Calculated properties

Q: What does PET-OMat-S (machine-learned potential) give for Pb$_3$Sn$_2$Se$_2$Te$_3$ (R3m, No. 160)?
A: The Hill-averaged shear modulus G$_H$ is 13.56 GPa, the Young's modulus (Voigt–Reuss–Hill average) is 35.84 GPa, the C$_{11}$ is 60.34 GPa, the C$_{12}$ is 24.16 GPa, the C$_{13}$ is 25.15 GPa and the C$_{33}$ is 38.29 GPa.